trigonal BaCa<sub>2</sub>O<sub>3</sub> in P-3m1, no. 164 by r²SCAN => r2SCAN work of adhesion to Ag(111) 0.38 J m-2, interfacial energy with Ag(111) (r2SCAN) 1.02 J m-2, wetting ratio W<sub>ad</sub>/2γ with Ag(111) (r²SCAN) 0.21
cubic Na<sub>6</sub>ZnBr<sub>8</sub> in Fm-3m, no. 225 by r²SCAN => r2SCAN work of adhesion to Ag(111) 0.19 J m-2, wetting ratio W<sub>ad</sub>/2γ with Ag(111) (r²SCAN) 0.10